{"compound": "Al4GaNAs4", "space_group": "Imm2", "system": "external pressure of 6 GPa", "method": "PBEsol", "lowest optical phonon frequency at Γ (imaginary shown as negative) [1/cm]": 62.16}
{"compound": "AgAuRb2Se2", "space_group": "C2/m", "method": "r2SCAN", "lowest optical phonon frequency at Γ (imaginary shown as negative) [1/cm]": 20.98, "mean clamped-ion dielectric constant": 4.219, "static refractive index n(0) averaged over directions": 2.054}
{"compound": "stannite CCdTS", "system": "uniaxial ε_[001] = +2.4%, ε⊥ = 0", "method": "r2SCAN", "lowest optical phonon frequency at Γ (imaginary shown as negative) [1/cm]": 63.21}
{"compound": "In2AgAsS2", "space_group": "I-4m2", "system": "external pressure of 1 GPa", "method": "HSE06", "lowest optical phonon frequency at Γ (imaginary shown as negative) [1/cm]": 41.18}